Simulation summary

Compound  Space group  System  Theory  Remark  Result
PbFAt  -  substitutional silver impurity at the lead site in a sheet, 1/8 substitution  r2SCAN  -  cell parameter a 4.204 Å; vertical height h between the lowest and highest atoms 6.653 Å; ⟨dNN⟩ (dopant site, 4-fold coordination) 2.898 Å; ΔA_atom/A_atom -1.574 %
Hf3GeCN  P-3m1  substitutional silicon impurity at the germanium site, 1/6 substitution  HSE06  doubtful: it includes the strain energy of another functional's geometry  substitutional energy 0.10 eV
IrAsTe  P21/c  (001) surface, film 12.4 angstroms in thickness  TM  -  electron affinity (EA) 4.55 eV
intermetallic LaNi2Ga  R-3m  (11-20) surface, film 12.4 angstroms in thickness  HSE06  -  computed bandgap 0.00 eV
Cs2ZrO3 (caesium zirconate)  Cmcm  neutral native oxygen interstitial, 36 atoms per supercell, pure elements as reference  HSE06  doubtful: it includes the strain energy of another functional's geometry  ΔEf 0.02 eV
Y2CBr2  R-3m  substitutional germanium impurity at the carbon site, 1/7 substitution  HSE06+D3(BJ)  -  computed width of the largest electronic gap close to EF 1.210 eV; computed energy gap between occupied and unoccupied states 1.210 eV
strontium magnesium selenide SrMgSe2  R-3m  (11-20) surface, film 10.3 angstroms in thickness  HISS  -  computed bandgap 2.71 eV
intermetallic Ca3PdCu  P21/m  (010) surface, film 8.3 angstroms in thickness  r2SCAN+SOC  doubtful: it includes the strain energy of another functional's geometry  γ_surf 0.77 J/m^2
cesium palladium telluride CsPdTe  C2/m  (010) surface, film 4.6 angstroms in thickness  HSE06  -  ionization potential (IP) 3.78 eV
platinum vanadium telluride PtV2Te6  -  neutral vacant tellurium site (next to 1 Pt and 2 V) in a sheet, calculated in a cell of 27 atoms  r2SCAN  -  electronic DOS in a window of about ±0.4 eV centered on the Fermi energy 0.404 states/eV per atom; DOS spin polarization near EF 51.42 %; maximum local spin moment 1.914 μB
YHBrI  -  neutral vacant hydrogen site in a sheet, calculated in a cell of 36 atoms  PBEsol  doubtful: differences from other cells or methods may come from unequal k-meshes, smearings or other settings  maximum local spin moment 0.081 μB
MgAgInSe2S  Cm  -  SCAN  -  computed bandgap 0.55 eV